First-principles data

compound & symmetry & case & method & remark & specific surface energy [J/m2] \\
\hline
N5 Ti4 & I4/m & (100) slab, 13.2 Å thin film & HSE06 & doubtful: it includes the strain energy of another functional's geometry & 1.4 \\
Al2 La2 Se1 & R-3m & (10-11) slab, 14.9 Å thin film & HSE06 & doubtful: it includes the strain energy of another functional's geometry & 1.2 \\
Pd6Au2Ag & C2/m & (001) surface, 7.9 Å film & HSE06 & doubtful: it includes the strain energy of another functional's geometry & 1.6 \\
TaCo3 & I4/mmm & (100) surface, 5.4 Å film & EAM (force field) & - & 2.2 \\
Au5 Ta1 & P-62m & (10-10) slab, 12.8 Å thin film & r2SCAN & - & 1.4 \\
Pt8Ge & I4/mmm & (001) surface, 5.9 Å film & MACE-MPA-0 (machine-learned potential) & - & 1.8 \\
Ge1 Pt1 S1 & Pca2$_1$ & (100) slab, 11.7 Å thin film & MACE-MPA-0 (machine-learned potential) & - & 0.9 \\
Ru4 Sc3 V1 & P4/mmm & (110) slab, 10.9 Å thin film & r2SCAN & - & 2.1 \\